orthorhombic KAc2SbTe5 in Pmm2, no. 25 by r2SCAN+rVV10 → cell volume per atom 35.3 Å^3/atom
monoclinic TlZnMoO4(OH) in P2_1, no. 4 by r2SCAN+rVV10 → formation energy -1.66 eV atom⁻¹
monoclinic K3AgW2O8 in C2/c, no. 15 by HSE06 → theoretical lowest direct bandgap 4.98 eV
orthorhombic KCuAl2Te4 in Ama2, no. 40 by r2SCAN+rVV10 → cell volume per atom 31.3 Å^3/atom
monoclinic Mg3TaON3 in Cm, no. 8 by HSE06 → theoretical bandgap 2.05 eV
monoclinic Ba2SrCd2As4 in C2/m, no. 12 by r2SCAN+rVV10 → ρ 5.77 g/cm³, formation energy ΔEcp relative to the most competing phases -5 meV per atom, cohesive energy Ec 3.42 eV atom⁻¹, Fermi-level density of states 0.06 per eV per atom
hexagonal Sr2Pt2SiP in P-6m2, no. 187, wavelength: 633, thickness: 10 by r2SCAN → plasma energy (minimum over polarisation directions) 0.60 eV, reflectance at 633 nm 60 %, plasmonic quality factor −ε1/ε2 at 633 nm 0.95, lightness L* 81, a* value 0.00, b* value 4
hexagonal Ca3PdPt2Cd3 in P-62m, no. 189 by r2SCAN → lowest principal value of ρe-ph at room temperature from the r2SCAN functional 10.23 μΩ·cm, ratio of the largest to the smallest principal resistivity calculated with r2SCAN 1.21, electrical resistivity due to phonon scattering at 77 K, calculated with Ziman's formula and the r2SCAN functional 2.14 μΩ·cm, temperature coefficient of the phonon-limited resistivity at room temperature in r2SCAN 0.348 % per K, Drude relaxation time at room temperature 21.7 fs, intraband plasma energy at the r2SCAN level 4.56 eV